{"formula": "rock-salt nickel monoxide", "xc": "PBEsol", "remark": "not the ground state", "net magnetic moment [μB/atom]": 0.6}
{"formula": "tetragonal K2SnBr6", "sg": "P4/mnc", "xc": "PW91", "remark": "doubtful: it includes the strain energy of another functional's geometry", "energy relative to the Fm-3m structure [meV/atom]": -9.45}
{"formula": "Sc2AlN3", "sg": "Immm", "case": "(001) plane strained biaxially by -0.5%", "xc": "optB88-vdW", "hole mass (harmonic mean over directions) [m_e]": 0.401}
{"formula": "rutile titania", "xc": "PBEsol", "computed band gap [eV]": 1.9, "measured": "band gap 3.0 eV (rutile, direct)"}